DFT results

According to rev-vdW-DF2, the splitting of adsorbed N₂ into 2 adsorbed nitrogen atoms on the silicon-terminated (112) face of tetragonal MoSi₂ already carrying 9.7 nitrogen atoms per square nanometer (simulation cell of 1.24 nm² in the surface plane) (remark: not checked against measurements; the surface itself rearranges; the layer rearranges into a lower form than its reference; the layer has a lower arrangement that the search missed; may include a further rebuilding of the surface) has a surface reaction energy ΔE, each adsorbate in its own cell of -0.98 eV.
At the r2SCAN+rVV10//rev-vdW-DF2 level, the surface reaction CH₃C_ads → CH₃_ads + C_ads over Ir(211) (remark: not checked against measurements) shows a surface reaction energy ΔE, each adsorbate in its own cell of 0.10 eV.
At the r2SCAN+rVV10 level, the reaction Si-H + H2O → Si-OH + H2 of one molecule with one Si-H bond in hydrogenated amorphous silicon carbide (SiC:H) with 42% H (modelled as Si40C44H60) (at one 1.48 Å bond picked as typical, with the attacked Si bonded to H at 1.48, C at 1.87, C at 1.89 and C at 1.90 Å, and the leaving H to 1 Si) (remark: this method missed its lab check on reaction energies; the glass is a bond-switching model) shows a reaction energy ΔE (from the isolated molecule and bare glass, byproduct released as gas, negative if favorable) of -0.75 eV.
According to r2SCAN+rVV10, the reaction O-H* + Ti(NMe2)4 → O-Ti(NMe2)3* + HNMe2 (Ti(NMe2)4 = tetrakis(dimethylamido)titanium) at a full inhibitor layer of butanethiol (bound by BuSH + OH* → C4H9S* + H2O; 2.7 per nm²) on amorphous TiO₂ with 4.1 OH/nm² (lateral cell area: 1.46 nm²) (remark: not checked against measurements; a surface atom is drawn up, over an unknown barrier; one patch of a glass that a learned potential made) has a reaction energy from the separated reactants to the adsorbed products of -1.42 eV.